Formula, Space group, Case, Theory, Distance from P to its farthest first-shell neighbor [Å], Volumetric strain [%]
bismuth phosphate (BiPO4), "Cmcm, no. 63", at 6 gigapascals, PBEsol, 1.547, -5.578